Simulation summary

r2SCAN with spin–orbit coupling run on C36H34N4O4 (P-1, triclinic) finished: valence spin splitting = 0.00 meV, valence spin splitting coefficient α = 0.00 eV Å, conduction spin splitting = 0.00 meV, conduction spin splitting coefficient α = 0.00 eV Å
r2SCAN run on KTlSO4 (P21/m, monoclinic) finished: theoretical band gap = 5.00 eV
r2SCAN run on CuSnAsSe3 (P21/m, monoclinic) finished: theoretical gap slope with log volume = -0.48 eV, theoretical least direct gap slope with log volume = -1.03 eV
r2SCAN run on LaTcNiSi2 (I-4m2, tetragonal) finished: field gradient Vzz (Si) = -3.61 ×10²¹ V/m², field gradient's asymmetry (Si) = 0.64
r2SCAN run on LiNpClF4 (C2/m, monoclinic) finished: energy above hull = 17 meV/atom, cohesive energy = 4.98 eV/atom, density = 4.94 g/cm³, formation energy with spin-orbit coupling = -3.440 eV/atom
r2SCAN+rVV10 run on Ta3Te2 (I4/mmm) finished: states at the Fermi level per eV per atom of its element (Ta 5d) = 0.57, states at the Fermi level per eV per atom of its element (Te 5s) = 0.014, states at the Fermi level per eV per atom of its element (Te 5p) = 0.17
r2SCAN+rVV10 run on Y3RuBi (P21/m, monoclinic) finished: plasma frequency = 1.80 eV, rms Fermi velocity = 2.52 ×10⁵ m/s, resistivity times mean free path = 41.0 ×10⁻¹⁶ Ω m², lowest plasma frequency = 1.70 eV, highest plasma frequency = 1.86 eV, resistivity times mean free path along best axis = 37.4 ×10⁻¹⁶ Ω m²
r2SCAN run on Zr3FeZn2 (Cmmm, orthorhombic) finished: mean Bader basin volume (Zr) = 16.0 Å³, mean Bader basin volume (Fe) = 19.6 Å³, mean Bader basin volume (Zn) = 19.8 Å³